Computed values

[harmonic transition-state theory on optB88-vdW//rev-vdW-DF2] Si(CH3)3(OC(CH3)(CHC(CH3)(O)))* → acac* + Si(CH3)3* on Ni(111), acac: acetylacetonate (remark: the same calculation in rev-vdW-DF2 missed its lab check on barriers): log10 of the forward rate constant in s⁻¹ at 200 °C = 0.0, log10 of the forward rate constant in s⁻¹ at 300 °C = 2.2, log10 of the forward rate constant in s⁻¹ at 400 °C = 3.7, log10 of the backward rate constant in site⁻¹ s⁻¹ at 300 °C and unit coverages = 3.9, log10 γ at 300 °C, γ = reaction probability per gas-surface collision = -1.3
[r²SCAN] rhombohedral LaAlO3 (space group R-3c), Pt on La's site: distance between Pt and its nearest neighbor O in the -1 charge state = 2.10 Å, platinum displacement from the lattice site in the -1 charge state = 0.76 Å, distance between Pt and its nearest neighbor O in the -2 charge state = 2.23 Å, platinum displacement from the lattice site in the -2 charge state = 0.55 Å, distance between Pt and its nearest neighbor O in the -3 charge state = 2.56 Å, platinum displacement from the lattice site in the -3 charge state = 0.10 Å
[harmonic transition-state theory on optB88-vdW//rev-vdW-DF2] dissociation step *CH2CCC → *CH2C + *C2 on the (110) facet of CoSi2 terminated by both Co and Si (remark: the same calculation in rev-vdW-DF2 missed its lab check on barriers; the barrier may be too low, as DFT didn't follow the whole path): log10 of the forward rate constant in s⁻¹ at 200 °C = -3.0, log10 of the forward rate constant in s⁻¹ at 300 °C = -0.2, log10 of the forward rate constant in s⁻¹ at 400 °C = 1.9, log10 of the backward rate constant in site⁻¹ s⁻¹ at 300 °C and unit coverages = 4.9
[r2SCAN ΔSCF on r2SCAN+rVV10 geometries] β-Ga2O3 (010) surface without adsorbates, C atom (bonded to 3 H and O) of intact adsorbed MeOH, at a coverage of 0.73/nm² (remark: its lab check passed, but had no case like this; the surface is metastable, as it has a lower form): BE(C 1s) relative to E_vac of the surface prior to adsorption (single-line experimental calibration) = 292.62 eV
[G0W0@ωB97X-D3(BJ)//ωB97X-D3(BJ)] gaseous Sb(OH)3, name: trihydroxoantimony: BE of occupied level 1 (levels counted from the highest, degeneracies grouped) = 10.6 eV
[r2SCAN+rVV10] free-standing (010) slab of polar orthorhombic (Pca21) HfO2 with 6 cation layers, polar axis c, 2×1 cell, bare, doped with 2 Al for Hf and 1 O vacancy per 53 Å² cell, dopants in the second cation layer at the face with the higher vacuum level before doping (remark: this method missed its lab check; the doped film is only metastable with the dopants in the middle): E(Al in the given layer) − E(Al at the film center) = -0.179 eV per Al
[LAK on r2SCAN geometries] amorphous InGaZnO4 of low density (4.75 g/cm³), O atom (neighbours Ga at 1.84 Å (which has 4 O), In at 2.12 Å (3 O), Zn at 2.13 Å (4 O), In at 2.21 Å (6 O); 3.18 Å from the defect) at an O vacancy holding one H (charge -1; as H on metal; the missing O was bonded to 3 In; nearest metals In at 1.7 Å, In at 1.7 Å, In at 2.2 Å, Zn at 3.1 Å and Zn at 3.3 Å) (remark: such values missed their lab check; a learned potential made the glass; it may ionize in a larger cell; metals trap two of the electrons, and in HSE06 such forms are almost never as stable as charge +1): ¹⁷O quadrupolar coupling constant C_Q = -1.40 MHz, asymmetry parameter η of the electric field gradient tensor = 0.10
[LAK on r2SCAN geometries] amorphous phase of In-Ga-Zn-O with 2:1:2 cation stoichiometry, In atom (bonded to 5 O; 3.67 Å from the defect) at interstitial H (charge +1; as a hydroxyl; nearest metals Zn at 2.5 Å, Zn at 2.5 Å, Ga at 2.5 Å, In at 2.7 Å and In at 3.2 Å) (remark: such values missed their lab check, which had only other elements; a learned potential made the glass): C_Q (e²qQ/h) of ¹¹⁵In = 142 MHz
[ωB97M-V//ωB97X-D3(BJ)] gas-phase conversion of SiH(CH3)3 to SiBr(CH3)3 via protonolysis by HBr with release of H2: enthalpy of reaction at 298 K = -99.6 kJ/mol, reaction free energy ΔG at 100 °C and 1 bar = -89.9 kJ/mol, reaction free energy ΔG at 200 °C and 1 bar = -87.6 kJ/mol, reaction free energy ΔG at 300 °C and 1 bar = -85.7 kJ/mol, reaction free energy ΔG at 400 °C and 1 bar = -83.8 kJ/mol
[r2SCAN on HSE06 geometries] ZrHfO4 (space group Pc), complex of nitrogen on the oxygen site and yttrium on the hafnium site, polar orthorhombic phase, Hf and Zr in alternate (001) planes, charge +3, spin 1/2, on the O site with 2 Hf and 1 Zr at a mean 2.11 Å, about C1 symmetry, nucleus: Hf with 7 O at 2.07 to 2.34 Å, 3.19 Å from the atom with the most spin: Voronoi atomic spin population ρ = 0.008 electrons
[RPBE//rev-vdW-DF2] C atom adsorbed on Ir(111) at a CO precoverage of 7.8 nm⁻², cell cross-section 1.03 nm^2 (remark: the same calculation in rev-vdW-DF2 missed its lab check on clean surfaces): formation energy w.r.t. CH4(g) + H2(g) = 2.32 eV, ΔE_ads relative to the clean surface (positive = weaker adsorption) = 0.58 eV
[GGA-PBEsol] (0001) surface of β-Si3N4 bearing 6.0 NH2 and 6.0 NH per square nanometer, band of the Si-N stretch of NH2 bonded to Si (mixed with the motion of the slab's own bonds; one mode per cell) at the reacting site after the step N-HfCl3* + N2H4 → N-HfCl2(NHNH2)* + HCl (earlier: HfCl4 binds at N-H and loses Cl as HCl), supercell cross-section 1.5 nm² (remark: not checked against measurements; the product may have lower forms; rough, from few k-points): IIR per cell (in-plane, x + y) = 85 km/mol
[rev-vdW-DF2] bare Ag(111) surface, ordered monolayer of the amine C4H11N (R-NH2 → RNH2*, R = butyl), packing density 3.97 molecules/nm², 2 per supercell (remark: this kind of calculation missed its lab check; such tilts were far too large; not every molecule is bonded to the surface): average cant angle of the tails, measured from the surface normal = 63.5 °
[rev-vdW-DF2] *MoOCl4 → *MoCl4 + *O on CO*-precovered Mo(110), 10.7 CO* nm⁻², cell cross-section 1.12 nm^2 (remark: this method puts whole depositions too far uphill; a pose with a barely broken bond is lower; an adsorbed state may be short-lived; it may split as it lands; a ligand has nearly left the adsorbed molecule): surface reaction energy ΔE, each adsorbate in its own cell = -1.61 eV
[TASK] an Al vacancy near the interface of pseudomorphic Al0.25Ga0.75N on GaN(0001), 1.6 Å into the Al0.25Ga0.75N from interface 1, the Ga face, (0001), of GaN against Al0.25Ga0.75N, at a site bonded to 4 N (remark: one site in one model; a broken-symmetry spin state; the same calculation in HSE06 missed its lab check): effective correlation energy U_eff at charge state 0 = 0.87 eV
[r2SCAN+rVV10//rev-vdW-DF2] reaction EtCpH* → (EtCp)* + H* on Al/Ru-terminated RuAl(110), EtCpH: 1-ethylcyclopentadiene (remark: not checked against measurements; the slab's lower magnetic state isn't used): surface reaction energy ΔE, each adsorbate in its own cell = -0.60 eV
[r²SCAN] Re (space group P63/mmc), substrate-free layer, 3.11 nm thick, parallel to the (10-10) plane, film of 26 atomic layers, two Re-terminated surfaces cut 0.80 Å above the underlying layer, conduction along [1-210] at 300 K, site-projected using atomic spheres: fraction of the ballistic conductance carried by layer 25 from the top = 4.2 %, fraction of the ballistic conductance carried by layer 26 from the top = 5.9 %
[LC-ωPBE-D3(BJ)/SMD//B3LYP-D4] aqueous Si-Ge scission with HF as the etching species (SiH2(GeH3)-GeH3 cluster for SiGe), 4 additional explicit H₂O, etchant at 1 mol L⁻¹, associative reaction path (remark: this method missed its lab check; the change with temperature is unreliable; a structure keeps a stray imaginary mode; ωB97M-V's barriers for Ge and SiGe are far above those from measured etch rates): base-10 logarithm of the per-bond Eyring rate in s⁻¹ at 80 °C and an etchant concentration of 1 mol L⁻¹ = -5.5
[HSE06] cubic BP, interstitial tantalum atom, charge state +1 (remark: from a small supercell, whose images affect the defect strongly): minimum principal value of the onsite force-constant tensor Φii of the tantalum atom = 33.9 eV/Å², on-site force constant of Ta along the intermediate principal axis = 33.9 eV/Å², on-site force constant of Ta along the stiffest direction = 50.9 eV/Å²
[r2SCAN-D4//ωB97X-D3(BJ)] gas-phase abstraction Ru(PhEt)(chd) + F → Ru(cyclo[CH2CHCHCHCHCH])(PhEt) + HF, PhEt: ethylbenzene, chd: 1,3-cyclohexadiene (remark: the same calculation in ωB97M-V missed its lab check on transition metals' reaction enthalpies): enthalpy of reaction at 298 K = -210.9 kJ/mol
[HISS] near-interface C interstitial in the nitrided SiO2/4H-SiC(11-20) stack, in a-SiO2, 5.3 Å from interface 2, bonded to 1 O + 1 Si for q = +2 and 1 O + 2 Si for q = -1 (remark: one site in one model; includes a wider rearrangement of the stack; the same calculation in HSE06 missed its lab check): effective correlation energy U_eff at charge state +1 = -0.66 eV, effective correlation energy U_eff at charge state 0 = 3.67 eV
[HSE06 + transition-state theory with r2SCAN prefactors] interstitial O in amorphous Ga-Zn-O with an Ga/Zn atomic ratio of 5/1, average over sites (remark: a learned potential made the glass; not checked against measurements; a lower hop is often missed): log10 ν for the lowest-barrier move of the extra oxide ion, ν in s⁻¹, q = -2, at 100 °C = -0.5, log10 ν for the lowest-barrier move of the extra oxide ion, ν in s⁻¹, q = -2, at 250 °C = 3.5, log10 ν for the lowest-barrier move of the extra oxide ion, ν in s⁻¹, q = -2, at 400 °C = 5.7
[ωB97M-V/C-PCM//B3LYP-D4] acid hydrolysis of the Si-C bond of SiF3-C2H5 by H3O⁺ in water (cluster model of an as-deposited or plasma-treated low-k film), 3 additional explicit H₂O, etchant at 1 mol L⁻¹, associative reaction path (remark: this method missed its lab check; probably too high, as the hydronium must stay beside the bond): ΔG of the reactant complex vs. separated reactants (25 °C) = 41.1 kJ/mol, Gibbs energy of the addition intermediate at 25 °C measured from the isolated reactants = 84.9 kJ/mol, Gibbs energy of the second transition state relative to the separated reactants (Si-O forms, Si-C breaks and 3 H transfers, 25 °C) = 196.3 kJ/mol, Gibbs free energy of the product complex relative to the separated reactants at 25 °C = -20.9 kJ/mol
[DD-r2SCAN] monoclinic HfO2 (space group P21/c), interstitial Ni, net spin 1 μB at charge +3 and 0 μB at charge +2 (remark: such values missed their lab check): energy released on relaxing charge state +3 from the equilibrium geometry of charge state +2 to its own = 0.85 eV, Huang–Rhys factor for lattice relaxation after the charge-state change +2 → +3, evaluated in charge state +3 = 23, effective phonon energy at charge +3, +3/+2 configuration coordinate = 29 meV, energy released on relaxing charge state +2 from the equilibrium geometry of charge state +3 to its own = 0.95 eV, Huang–Rhys factor for lattice relaxation after the charge-state change +3 → +2, evaluated in charge state +2 = 23, effective phonon energy at charge +2, +3/+2 configuration coordinate = 33 meV
[rev-vdW-DF2] bare wurtzite ZnO(10-10), ordered monolayer of the thiol C11H22S (R-SH → RS* + H*, R = undec-10-enyl, H* on a surface anion), 3.98 molecules per nm², 2 per cell (remark: this kind of calculation missed its lab check; such tilts were far too large): average cant angle of the tails, measured from the surface normal = 45 °
[ωB97M-V without VV10//ωB97X-D3(BJ)] gaseous SbH2(OtBu), name: (tert-butoxo)dihydridoantimony (remark: not checked against measurements): orientationally averaged static electronic polarizability = 14.4 Å³
[PBE0-D3(BJ)/SMD//B3LYP-D4] Si-Si bond cleavage in Si(SiH3)F2-SiH3 (a cluster model of silicon) by F⁻ in aqueous solution, 2 additional explicit H₂O, etchant at 1 mol L⁻¹, associative reaction path (remark: this method missed its lab check): ΔG of the reactant complex vs. separated reactants (25 °C) = 22.9 kJ/mol, free energy of the Si–F bond-forming transition state TS1 relative to the isolated reactants at 25 °C = 29.2 kJ/mol, Gibbs energy change from the separated reactants to the first intermediate (adduct) at 25 °C = -19.8 kJ/mol, Gibbs energy of the second transition state relative to the separated reactants (Si-O forms and Si-Si breaks, 25 °C) = 43.8 kJ/mol, Gibbs free energy of the second intermediate (bond cleaved, new group on the central atom) relative to the separated reactants at 25 °C = 37.2 kJ/mol, free energy at 25 °C of the third activated complex (2 hydrogen transfers) with the separated reactants taken as zero = 31.7 kJ/mol
[HSE06] Ga7AlAs8 (space group F-43m), Cr on Al's site, an ordered alloy (remark: this method missed its lab check): highest stable charge state = 1 e, lowest stable charge state q = -1 e
[r²SCAN] Zn occupying Si sites at the (131) twin plane in C54 TiSi2, 1.37 solute atoms per nm², axes named a < b < c (remark: not checked against measurements): segregation energy at the most favorable site relative to the corresponding bulk TiSi2 site, negative if segregating = -0.57 eV
[ωB97X-D3(BJ)] gas-phase conversion of WOF4 to WO(CH3CH2O)F3 via protonolysis by CH3CH2OH with release of HF: reacting W-F bond length in reactant 1 = 1.85 Å, first-reactant Mayer bond order for the W–F bond that undergoes reaction = 1.02, W partial charge in the first reactant (Hirshfeld scheme) = 1.01 e, H–O interatomic distance for the bond undergoing reaction in the second reactant = 0.96 Å, H–O Mayer bond order in the second reactant (reacting bond) = 0.98
[r2SCAN on HSE06 geometries] alpha-Al2O3 (space group R-3c), interstitial ruthenium atom, charge +3, spin 1/2, about C1 symmetry, nucleus: Ru with 6 O at 1.93 to 2.07 Å and 1 Al at 2.26 Å, part of the defect and with the most spin (remark: not checked against measurements): ¹⁰¹Ru quadrupole coupling constant CQ = -177 MHz
[B3LYP-D4/C-PCM] third saddle point along the reaction path for Si–O bond rupture by H3PO4 in water-solvated Si(OH)3-OSiH3 (cluster model for SiO2), 6 further explicit waters, etchant at 1 mol/L, associative path; at this point: Si-O breaks: interatomic distance r(Si-O) for the bond to the departing group = 2.296 Å, imaginary frequency (absolute value) = 116 1/cm